| Compound | Symmetry | System | Functional | Result |
|---|---|---|---|---|
| Pt2AgS3 | P-3m1 | element: Ag | r²SCAN, harmonic | softest optical mode frequency at the Γ point (r2SCAN, negative for an unstable mode) 63 cm^-1; highest zone-centre mode frequency from r²SCAN, neglecting LO–TO splitting 357 cm^-1; r2SCAN frequency of the softest cell-doubling mode (imaginary shown as negative) 14 cm^-1; r2SCAN most negative phonon frequency (0 if no imaginary modes) 0 cm^-1; phonon cutoff frequency from r2SCAN 374 cm^-1; centre of gravity of the r²SCAN vibrational density of states 206 cm^-1 |
| Al3BiTe6 | P6_3/mcm | - | r²SCAN+rVV10 | volume per atom 30.7 Å^3/atom |
| Al4O5 | P-1 | - | r2SCAN | volume per atom 9.6 Å^3/atom |
| NbY2S5 | P1 | - | r²SCAN+rVV10 | volume per atom 19.9 Å^3/atom |
| CuHf2Si3 | P2_1/m | - | r2SCAN | volume per atom 15.1 Å^3/atom |
| Ti2VN4 | Fd-3m | - | r2SCAN | volume per atom 10.4 Å^3/atom |
| W6Ta5Hf2 | R-3m | - | r2SCAN | volume per atom 18.1 Å^3/atom |
| Zr9CoPd9Pb8Bi | P31m | (11-21) surface | r2SCAN | surface energy σ 1.50 J m-2 |